Computed values

| compound | symmetry | case | functional | result |
|---|---|---|---|---|
| wurtzite zinc(II) oxide | - | cobalt substituting for zinc, charge +1, spin 2, about Cs symmetry, nucleus: Zn with 4 O at 1.96 to 2.03 Å, 3.23 Å from the atom with the most spin, mean of 2 alike | DFT-HSE06 | C_Q(⁶⁷Zn) 9.84 MHz; quadrupolar asymmetry parameter η_Q 0.18; N↑ − N↓ in the atom's Voronoi cell 0.004 electrons; site-projected net spin of p character (PAW sphere) 0.001 electrons; d-projected spin magnetization within the atom's PAW sphere 0.003 electrons |
| InGaZnO4 | P2/m | Zn on Ga's site, Ga and Zn ordered in rows, charge 0, spin 1/2, about Cs symmetry, nucleus: Zn with 5 O at 1.96 to 2.17 Å, 2.07 Å from the atom with the most spin, mean of 2 alike | PBEsol on HSE06 geometries | C_Q(⁶⁷Zn) 12.0 MHz; N↑ − N↓ in the atom's Voronoi cell 0.021 electrons |